Calculated properties

Calculations on Pb3Cd2S3Se2 [No. 44] with DFT-HSE06 yield an energy of formation of -0.50 eV per atom.
With LAK, we obtain for Ti3TaNb2W3Al3 [Imm2] (remark: doubtful: it includes the strain energy of another functional's geometry) an energy of formation of -0.23 eV per atom.
Calculations on GaCdPdBa [No. 160] with r2SCAN+SOC yield an energy of formation of -0.51 eV per atom.
With DFT (LDA), we obtain for TiSiN2O [Cc] an energy of formation of -1.93 eV per atom.
With BLYP, we obtain for WMoVC3 [P-6] (remark: doubtful: it includes the strain energy of another functional's geometry) an energy of formation of -0.18 eV per atom.
Calculations on ordered Sn0.4Si0.2Ge0.4 [No. 8] with BEEF-vdW yield an energy of formation of 0.10 eV per atom.
With optPBE-vdW, we obtain for Ga6Ba [No. 123] an energy of formation of -0.28 eV per atom.
With WC, we obtain for VHg2 [I4/mmm] (remark: doubtful: it includes the strain energy of another functional's geometry) an energy of formation of 0.13 eV per atom.